Calculated properties

Calculations on Sm2Mo2O7 in I41/a with HSE (remark: 4f levels left out) yield a theoretical band gap of 0.89 eV.
Calculations on NaNb3Te4O16 in P21/m with HSE yield a theoretical band gap of 3.19 eV.
With HSE, we obtain for Pb2IF3 in Cmcm a theoretical band gap of 3.92 eV.
Calculations on C14H12F2MnO6 in P21/c with r2SCAN+rVV10 yield a theoretical band gap of 2.14 eV.
With HSE, we obtain for Ca3CoO6 in C2, No. 5 a theoretical band gap of 1.56 eV.
With HSE, we obtain for Li3Mg5GeBi3 in R3m a theoretical band gap of 1.01 eV.
With r²SCAN, we obtain for B2Ca3GePd9 in P-3m1, No. 164 a theoretical band gap of 0.00 eV.
Calculations on ScCuAl4 in Cmcm with r²SCAN yield a theoretical band gap of 0.00 eV.
With r2SCAN+U+rVV10, we obtain for CsTlVCl6 in C2 a theoretical band gap of 0.88 eV.
Calculations on CdNpO6Sr2 in P21/c, No. 14 with HSE yield a theoretical band gap of 3.80 eV.
Calculations on Bi2CaNpO8 in Cmmm, No. 65 with HSE yield a theoretical band gap of 0.00 eV.
Calculations on Ca3EuMn2O8 in P4mm, No. 99 with r2SCAN+U yield a theoretical band gap of 0.00 eV.
With HSE, we obtain for Zn2BeWN4 in Pmn21 a theoretical band gap of 3.95 eV.
Calculations on HfLi3Pa3Se8 in R-3m, No. 166 with r²SCAN yield a theoretical band gap of 0.06 eV.
With HSE, we obtain for SnTiV2 in Ama2, No. 40 a theoretical band gap of 0.00 eV.
Calculations on BaCl9Cs3Pb2 in P-3m1, No. 164 with HSE yield a theoretical band gap of 4.17 eV.
Calculations on Cl9Cu2FeK3 in P-3m1, No. 164 with HSE yield a theoretical band gap of 0.00 eV.
Calculations on BiCl2SeTl in Cmcm, No. 63 with HSE yield a theoretical band gap of 0.99 eV.
With r2SCAN+U, we obtain for Cr3Mn3Nb2O16 in P1, No. 1 a theoretical band gap of 0.46 eV.
With HSE, we obtain for CsGdCr2O8 in P-3m1 a theoretical band gap of 4.05 eV.
Calculations on K3B5O8(OH)2 in Fdd2 with HSE yield a theoretical band gap of 6.69 eV.
With HSE, we obtain for BiCuSe2 in Pnma, No. 62 a theoretical band gap of 1.00 eV.
Calculations on Ag4Au7Ge in P-1 with r²SCAN yield a theoretical band gap of 0.00 eV.
With HSE, we obtain for cordylite-(Ce) BaC4Ce2FNaO12 a theoretical band gap of 4.54 eV.